Computed values

Compound & Symmetry & System & Theory & Density of states N(E) averaged over approximately EF ± 0.4 eV [states/eV per atom] \\
\hline
SrScPt2In & I-4m2 & Nb substituting for Sc, 1 in 5 & r2SCAN+D3(BJ)-ATM & 0.651 \\